Computed values

compound & space group & method & remark & harmonic mean of the directional hole effective masses [mₑ] \\
\hline
C4H4I2 & P-1 & HSE06+D3 & doubtful & 2.807 \\